Calculated properties

When Cu<sub>2</sub>HgS<sub>3</sub>SeSn (space group Cm, #8) (at 300 K) is calculated with r2SCAN, the κ<sub>L</sub> is 1.8 W/m-K, the phonon thermal conductivity of the isotopically pure crystal is 1.8 W/m-K, the lattice thermal conductivity at a grain size of 100 nm is 1.1 W/m-K, the thermal diffusivity due to phonons is 1.0 mm²/s, the volumetric heat capacity at constant volume is 1.75 MJ/(m³ K) and the heat-capacity-weighted phonon–phonon linewidth in per cent of frequency is 3.8. When CeSi3N5 (space group P212121) (at 600 K) is calculated with r2SCAN, the κ<sub>L</sub> is 4.1 W/m-K, the phonon thermal conductivity of the isotopically pure crystal is 4.1 W/m-K, the lattice thermal conductivity at a grain size of 100 nm is 3.1 W/m-K, the thermal diffusivity due to phonons is 1.4 mm²/s, the volumetric heat capacity at constant volume is 2.99 MJ/(m³ K) and the heat-capacity-weighted phonon–phonon linewidth in per cent of frequency is 1.8.